compound & symmetry & case & functional & remark & result \\
\hline
NiZn & - & slab cut parallel to the (110) plane, approximately 12 Å thick & DFT (LDA) & - & electron work function 4.16 eV \\
ordered Si0.5Ge0.25Sn0.25 & No. 156 & C_Ge center (next to 1 Si and 3 Sn), site fraction 1/8 & optB86b-vdW & doubtful: it includes the strain energy of another functional's geometry & substitution energy 1.37 eV \\
ruthenium monoaluminide & No. 166 & - & revPBE & - & density of electronic states g(E) within roughly 0.4 eV on either side of the Fermi level 0.756 states/eV per atom \\
ordered ScGa0.5Al0.5O3 & No. 146 & - & DFT-PBE & - & E_f -2.92 eV atom⁻¹ \\
In2Ga4P2Sb3As & No. 1 & - & DFT (LDA) & - & ΔH_mix relative to InGa2PAs2 (Imm2) and InGa2PSb2 (Imm2) 7.822 meV atom⁻¹ \\
Ge5Si & No. 44 & (010) face, 12.1 Å thick hydrogen-passivated film & HSE06@PBE & - & computed E_gap 1.24 eV \\
SrCd & No. 221 & Zr_Sr center, 3.7% Zr doping & DFT-PBE & - & density of electronic states g(E) within roughly 0.4 eV on either side of the Fermi level 0.758 states/eV per atom \\
Na2CuInP2 & P-4m2 & (001) surface, 14.2 Å film & hybrid DFT (HSE06) & - & EA 1.76 eV \\